Computed values

## amorphous InGaZnO4 quenched at 270 K/ps, O atom (neighbours Ga at 1.87 Å (which has 4 O), Zn at 1.99 Å (4 O), Zn at 2.07 Å (4 O), Zn at 2.15 Å (6 O)), quenched, defect-free, sample ID 4, 1 eV broadening applied, energy calibrant: measured ZnO peak
r2SCAN with a full core hole results
remark: such values missed their lab check; a learned potential made the glass
O K-edge absorption threshold (taken at a cross-section of 0.25 Mb): 532.41 eV
O K-edge absorption centroid position in the 528–548 eV window: 538.40 eV
X-ray absorption peak energy E_p (O K edge, 1st of 2 peaks): 535.3 eV
energy of the 2nd of 2 maxima in the oxygen K-edge X-ray absorption spectrum: 537.3 eV

## dititanium nitride (space group P42/mnm), O bound to the N vacancy, O coordinated by 6 Ti, vacancy formation energy included, O from H2O releasing H2, removed N referenced to elemental N
r2SCAN+rVV10 on rescaled r2SCAN geometries results
remark: not checked against measurements
dissolution energy neglecting zero-point vibrations: 1.01 eV
solution energy including r2SCAN zero-point energy: 0.79 eV

## bare monoclinic ZrO2(-111), ordered monolayer of the thiol C18H38S (R-SH → RS* + H*, R = octadecyl, H* on a surface anion), 2.25 molecules per nm², 1 per cell
rev-vdW-DF2 results
gauche defect count of the molecular tails: 0 per cell
average number of bonds formed with the substrate: 2 per molecule
avg. bond length, adsorbate S to substrate Zr: 2.75 Å

## gaseous ScCl, name: scandium monochloride
ωB97M-V//ωB97X-D3(BJ) results
remark: not checked against measurements; a ground state's spin is unsure; spin-contaminated; not a one-electron transition, so may not be a spectrum's first strong band
vertical ionisation energy (VIE): 6.47 eV